DFT results

BaAs2P (110) surface (C2/m, No. 12) | r2SCAN+rVV10 | ionisation energy 3.39 eV